DFT results

Ta3SnB2 in P6_3/mmc was studied in r2SCAN meta-GGA, where its Im ε_inter at ħω = 0.5 eV equals 31, its Im ε_inter at ħω = 0.75 eV equals 42, its Im ε_inter at ħω = 1 eV equals 27, its Im ε_inter at ħω = 1.25 eV equals 23, its Im ε_inter at ħω = 1.5 eV equals 23 and its Im ε_inter at ħω = 2 eV equals 19.